Simulation summary

GGA-PBEsol run on Al1 Cr2 O6 Sc1 (R3) finished: compression modulus = 224 GPa
r2SCAN meta-GGA run on Nb1 W4 (I4/m) finished: compression modulus = 287 GPa
PET-OMat-S (machine-learned potential) run on In4 Ni8 Sc1 Ti2 Zr1 (I4/mmm) finished: compression modulus = 136 GPa
EAM (force field) run on Al2 Co1 Fe1 (P4/mmm) finished: compression modulus = 119 GPa
GGA-PBEsol run on Sn3STe2 (Cm) finished: compression modulus = 43 GPa
DFT-LDA run on Ag1 In1 Sn1 (F-43m) finished: compression modulus = 73 GPa
PET-OMat-S (machine-learned potential) run on Fe4MnPdPt4Ni2 (P4mm) finished: compression modulus = 176 GPa
GGA-PBEsol run on Zn2AlNS2 (Cmc21) finished: compression modulus = 107 GPa